Computed values

According to PBEsol+U+D4, BaCaOS in P6$_{3}$mc has a computed minimum vertical band gap of 3.481 eV.
At the PBE0-1/3+SOC level, Cd3Se2Te in C2 shows a computed minimum vertical band gap of 1.683 eV.
According to DD-RSH-CAM, BaPb$_{2}$SnTe$_{4}$ in P2/m has a computed minimum vertical band gap of 0.944 eV.
According to DSH+SOC, NaAg4Br5 in I4/mmm has a computed minimum vertical band gap of 4.547 eV.